Simulation summary

1. tetragonal La$_{11}$Cr$_{4}$ThN$_{20}$ (P422): r2SCAN meta-GGA crystal density 7.08 g/cm^3, ΔE vs. competing phases 15 meV per atom, cohesion energy 5.82 eV/atom, electronic DOS g(E$_{F}$) 0.19 per eV per atom
2. rhombohedral Sr$_{3}$Te$_{2}$Br$_{2}$ (R$\bar{3}$m): r²SCAN+rVV10 crystal density 4.49 g/cm^3, ΔE vs. competing phases 22 meV per atom, cohesion energy 4.15 eV/atom
3. monoclinic Na$_{3}$LuY$_{2}$(P$_{2}$S$_{6}$)$_{3}$ (P2$_{1}$): r²SCAN+rVV10 crystal density 3.08 g/cm^3, ΔE vs. competing phases 2 meV per atom, cohesion energy 4.18 eV/atom
4. trigonal Sr$_{7}$Mg$_{5}$Cd$_{12}$As$_{16}$ (P$\bar{3}$m1): r²SCAN+rVV10 crystal density 5.48 g/cm^3, ΔE vs. competing phases 17 meV per atom, cohesion energy 3.00 eV/atom
5. monoclinic SiTeSe (P2$_{1}$/c): r²SCAN+D4 crystal density 4.16 g/cm^3, ΔE vs. competing phases 14 meV per atom
6. ReTe2 (P-1): r²SCAN+rVV10 crystal density 9.44 g/cm^3, ΔE vs. competing phases 61 meV per atom, cohesion energy 4.35 eV/atom; vs measured: ReTe2 (orthorhombic, Pbca): density 9.712 g/cm³ (calculated from lattice constants)
7. trigonal Mg$_{8}$Hg$_{4}$Ti$_{8}$O$_{11}$ (P$\bar{3}$m1): r2SCAN meta-GGA crystal density 6.78 g/cm^3, ΔE vs. competing phases 51 meV per atom, cohesion energy 4.79 eV/atom, electronic DOS g(E$_{F}$) 0.20 per eV per atom
8. monoclinic Nd$_{5}$Er$_{9}$Pt$_{6}$ (Cm): r2SCAN meta-GGA crystal density 10.47 g/cm^3, ΔE vs. competing phases 38 meV per atom, electronic DOS g(E$_{F}$) 1.08 per eV per atom